Within HSE06, Au2InO4 (space group I41/a) is found to have a DOS within ~0.4 eV of E_F of 0.391 states/eV per atom.
tetragonal V2ScYO8 (space group I-4, tetragonal) (-0.75% (001) biaxial strain) was studied in LDA, where its E_strained − E_unstrained equals 1.262 meV per atom and its avg. in-plane stress (+ = tension) equals -2.580 GPa.
Within r²SCAN, monoclinic Al3GaN3P (space group Cm, monoclinic) (-3% (010) biaxial strain) is found to have a longest center-to-vertex distance in the P coordination polyhedron of 2.209 Å and a strain perpendicular to the (010) plane of 2.158 %.
Within HISS, rhombohedral AlInAsSb (space group R3m, rhombohedral) is found to have a calculated E_gap of 0.69 eV.